First-principles data

Mn<sub>3</sub>VRh<sub>4</sub> [#229] | r2SCAN | longitudinal sound velocity v<sub>l</sub> (polycrystalline) 5.476 km/s | shear sound speed (polycrystalline) 3.085 km/s | elastic-constant Debye temperature T<sub>D</sub> 425.1 K
RbCuMgS<sub>2</sub> [#67] | r2SCAN | elastic-constant Debye temperature T<sub>D</sub> 207.4 K
IrO<sub>2</sub> [#205], pressurized to 20 GPa | MS-PBEl | N(E) within ~0.4 eV of E<sub>F</sub> 0.592 states/eV per atom
Y<sub>2</sub>FeC [#71], biaxial ε<sub>∥</sub> = -0.5%, (001) plane | PBEsol+DMFT | largest local d moment surviving at long times in the paramagnet 0.664 μ_B | largest unscreened (instantaneous) d-shell local moment 1.866 μ_B | effective mass enhancement 1.603